amorphous SnO2–Ga2O3 (78.8 mol% SnO2, 21.2 mol% Ga2O3) was studied in r2SCAN+rVV10 (remark: a learned potential made the glass), where its average Ga Born effective charge Z* equals 3.09 e, its average O Born effective charge Z* equals -2.05 e and its average Sn Born effective charge Z* equals 4.11 e.
amorphous HfO2–SiO2–Al2O3 (54 mol% HfO2, 40.2 mol% SiO2, 5.8 mol% Al2O3) was studied in r2SCAN+rVV10 (remark: a learned potential made the glass), where its average Al Born effective charge Z* equals 2.93 e, its average Hf Born effective charge Z* equals 4.71 e, its average O Born effective charge Z* equals -2.07 e and its average Si Born effective charge Z* equals 3.47 e.